Computed values

crystal, symmetry, system, theory, remark, result
ThCr2Si2-type BaPd2As2, -, -, PET-OMAD-S (machine-learned potential), without LO-TO splitting, highest zone-center phonon 179 cm⁻¹
Al1 As5 B1 Ga3, R3m, same cell size and shape as Ga3AlBP5, PET-OMat-S (machine-learned potential), -, bulk modulus 119 GPa
Al2 Se1 Te1, P3m1, -, rev-vdW-DF2, -, volume 28.1 Å³ per atom
Li1 Na1 S4 V2, P-3m1, -, rVV10, -, calculated smallest direct gap 0.785 eV
C6H11NO5, P1, at p = 4 GPa, HSE06+D3, -, lattice constant a 5.226 Å; lattice constant b 5.580 Å; lattice constant c 6.153 Å; density 1.823 g/cm³; mean distance to the nearest neighbour 1.077 Å; shortest distance from N to its first shell of neighbours 1.036 Å
Nb1 W1, R-3m, -, DFT-PBEsol, -, density of states within about 0.2 eV of the Fermi level 1.163 states/eV per atom; mean Fermi velocity 4.940 10⁵ m/s; energy relative to the Cmme structure 471.6 meV/atom
B1 Ba1 Ga1 O4, Pnma, same cell size and shape as PbGaBO4, GW (G0W0@r²SCAN), -, calculated band gap 5.35 eV
Fe2 Se4 Zn1, C2/m, -, DFT (LDA), -, volume 16.8 Å³ per atom
HfSi2O6, C2, -, GW (G0W0@PBEsol), -, calculated smallest direct gap 7.835 eV
N1 Zr3, P6322, -, MACE-MPA-0 (machine-learned potential), -, volume 18.2 Å³ per atom
HgCd5S4Te2, P3m1, -, DFT-PBEsol, -, shear modulus (Hill average) 14.64 GPa; Young's modulus (Hill average) 40.15 GPa; elastic constant C11 72.46 GPa; elastic constant C12 43.92 GPa; elastic constant C13 38.35 GPa; elastic constant C33 82.83 GPa
Al1 As2 In4 P3, Imm2, -, PET-OMAD-S (machine-learned potential), -, bulk modulus 63 GPa
Al2 Ir1 Mg4 Pt1, P-6m2, "(0001) biaxial strain, ε = -2%", SCAN+rVV10, doubtful, density of states within about 0.2 eV of the Fermi level 0.351 states/eV per atom
Fe1 Pd5 Sb1, P4/mmm, -, MACE-MPA-0 (machine-learned potential), -, bulk modulus 136 GPa
ilmenite-type CaSnO3, -, sheared by +2.25% between the [0001] and [1-100] axes, HSE06+BSE, -, refractive index at 589 nm with excitons 2.012
Mo1 Ni1 V2, P4/mmm, at p = 6 GPa, DFT (LDA), -, density of states within about 0.2 eV of the Fermi level 1.254 states/eV per atom; mean Fermi velocity 2.481 10⁵ m/s
Co3 Pu1, R-3m, "(0001) biaxial strain, ε = +1.5%", DFT-PBEsol, doubtful, strain normal to the (0001) plane -1.220 %
Br6 Tl2 W1, Fm-3m, "(111) biaxial strain, ε = -1%", DFT-HSE06, doubtful: the cell isn't fully relaxed, "calculated smallest direct gap 0.741 eV; energy relative to the unstrained cell -21.75 meV/atom; mean in-plane stress, positive in tension -1.127 GPa"
Au2 Hg2 Pb3 Sb4, P-3m1, same cell size and shape as Ca3Au2Hg2Sb4, DFT-PBEsol, "doubtful: the average over energy may be far from the value at the Fermi level itself, and can even change the other way", density of states within about 0.4 eV of the Fermi level 0.341 states/eV per atom
Hf1 Mg2 N4 Zr1, P2/m, "(001) biaxial strain, ε = -2%", DFT-HSE06, -, longest distance from Zr to its first shell of neighbours 2.200 Å; strain normal to the (001) plane 0.666 %
Ba1 In2 Ir1, Cmcm, "(001) biaxial strain, ε = +1%", MS-B86bl, -, density of states within about 0.2 eV of the Fermi level 0.512 states/eV per atom
Au2 Co1 Sn1, P4/mmm, -, TM, doubtful: it relaxed to a cell whose proportions differ from the given one's by over 8%, magnetic moment 0.47 μB per atom
CeFe2Mg3, P6/mmm, -, PET-OMat-S (machine-learned potential), -, highest zone-centre vibration of the computed cell 424.6 cm⁻¹
Co1 Ni6 Pt1 Si8, Pm, "(001) biaxial strain, ε = -2%", PET-OMat-S (machine-learned potential), -, volume 12.3 Å³ per atom